{"formula": "bare Si(100), with buckled dimers (p(2×2))", "case": "band of the antisymmetric N-C stretch of CH3 bonded to N (mixed with the skeletal bend at Si bonded to N and three Si; rock of CH3 bonded to N; one mode per cell) at the reacting site after the step SiMe3(NMe2) → SiMe3* + NMe2*, 1.2 nm² cell", "xc": "rev-vdW-DF2", "remark": "not checked against measurements; the product may have lower forms", "infrared intensity (per cell, field normal to the surface) [km/mol]": 1.4}
{"formula": "amorphous SiO₂ surface carrying 4.1 × 10¹⁴ OH/cm²", "case": "band of the torsion of OH bonded to Si (mixed with the motion of the slab's own bonds; one mode per cell) at the reacting site after the step O-H* + SiMe3Cl → O-SiMe3* + HCl, cell area 1.5 nm²", "xc": "rev-vdW-DF2", "remark": "not checked against measurements; one small patch, and a learned potential made the glass; the product may have lower forms; less sure, as it couples to atoms that were held", "infrared intensity (per cell, field normal to the surface) [km/mol]": 5.7}